DFT results

ωB97X-D3(BJ) gives the bimolecular gas-phase exchange InH₂F + AlH₃ → InH₃ + AlH₂F a distance between the newly bonded In and H atoms in the first product of 1.72 Å, a MBO of the newly formed In–H bond in product 1 of 0.96, a Hirshfeld stockholder charge on the first product's indium atom of 0.45 e, an Al-F bond length in the second product (bond formed by the reaction) of 1.66 Å, a second-product Mayer bond order for the newly created Al–F bond of 1.08 and a charge on the aluminum centre in the second product by Hirshfeld partitioning of 0.61 e.